Crystal; Case; Method; Remark; Transition level above valence band of Si0.25Ge0.75 (+2/+1) [eV]; Transition level above valence band of Si0.25Ge0.75 (+2/0) [eV]; Transition level above valence band of Si0.25Ge0.75 (+1/0) [eV]
an O vacancy near the interface of SiO2 on relaxed Si0.25Ge0.75(001); 3.1 Å into the amorphous SiO2 from interface 1, at a site bonded to 2 Si; TASK; "one site in one model; one charge is only metastable; not converged with the cell's size; the same calculation in HSE06 missed its lab check"; -1.05; -1.94; -2.83